substitutional N_O in a TiN(111)/o-Hf0.5Zr0.5O2/TiN(111) stack, 1.4 Å from the electrode's outer plane at interface 2, at a site bonded to 2 Hf + 3 Ti, 6.3×10¹³ per cm² by DFT (r2SCAN) (remark: one site in one model; the oxide holds a little charge at the Fermi level; only its sign was checked against measurements) => shift of the electron barrier (positive if the effective work function rises) 0.04 eV
an O vacancy in a stack of amorphous SiO2 between TiN(001) electrodes with 1.7 more O per nm², 3.9 Å from the electrode's outer plane at interface 1, in the amorphous SiO2, at a site bonded to 2 Si, 8.6×10¹³ per cm² by DFT (r2SCAN) (remark: one site in one model; only its sign was checked against measurements) => shift of the electron barrier (positive if the effective work function rises) -0.04 eV
Cl replacing O in the TiN(001) / a-HfO2 / TiN(001) stack with 5.2 O atoms per nm² in excess, 2.3 Å from the electrode's outer plane at interface 1, at a site bonded to 1 Hf + 1 Ti, 8.6×10¹³ per cm² by hybrid DFT (HSE06) (remark: one site in one model; only its sign was checked against measurements) => shift of the electron barrier (positive if the effective work function rises) -0.05 eV
oxygen vacancy in TiN(001)/amorphous ZrO2/TiN(001) capacitor stack with 5.2 nm⁻² of additional oxygen, 4.1 Å from the electrode's outer plane at interface 1, in the amorphous ZrO2, at a site bonded to 3 Zr, 8.6×10¹³ per cm² by LAK (remark: one site in one model; only metastable here; includes a wider rearrangement of the stack; only its sign was checked against measurements) => shift of the electron barrier (positive if the effective work function rises) -0.26 eV
C on O's site in a stack of amorphous Al2O3 between W(110) electrodes with 6.2 more O per nm², 1.2 Å from the electrode's outer plane at interface 1, at a site bonded to 1 Al + 3 W, 8.8×10¹³ per cm² by DFT (PBEsol) (remark: one site in one model; only its sign was checked against measurements) => shift of the electron barrier (positive if the effective work function rises) 0.20 eV
interstitial O in a stack of monoclinic HfO2(001) between Ti3AlC(001) electrodes, 2.1 Å from the electrode's outer plane at interface 2, 7.5×10¹³ per cm² by DFT (r2SCAN) (remark: one site in one model; includes a wider rearrangement of the stack; only its sign was checked against measurements) => shift of the electron barrier (positive if the effective work function rises) 0.07 eV
interstitial H in a W(001)/orthorhombic Hf0.5Zr0.5O2/W(001) stack, 1.4 Å from the electrode's outer plane at interface 1, 7.5×10¹³ per cm² by LAK (remark: one site in one model; only its sign was checked against measurements) => shift of the electron barrier (positive if the effective work function rises) -0.01 eV
substitutional N at the O site in an amorphous HfO2 stack between TaN(001) electrodes, 2.1 Å from the electrode's outer plane at interface 1, at a site bonded to 3 Hf + 1 Ta, 8.0×10¹³ per cm² by DFT (PBEsol) (remark: one site in one model; only its sign was checked against measurements) => shift of the electron barrier (positive if the effective work function rises) 0.10 eV
tungsten-electrode stack, W(110)/a-HfO2/W(110), with one oxygen vacancy, 1.3 Å from the electrode's outer plane at interface 2, at a site bonded to 1 Hf + 3 W, 8.8×10¹³ per cm² by hybrid DFT (HSE06) (remark: one site in one model; only its sign was checked against measurements) => shift of the electron barrier (positive if the effective work function rises) 0.03 eV
oxygen vacancy in TiN(001)/amorphous Al2O3/TiN(001) capacitor stack with 5.2 nm⁻² of additional oxygen, 3.9 Å from the electrode's outer plane at interface 1, in the amorphous Al2O3, at a site bonded to 3 Al, 8.6×10¹³ per cm² by DFT (r2SCAN) (remark: one site in one model; only its sign was checked against measurements) => shift of the electron barrier (positive if the effective work function rises) -0.56 eV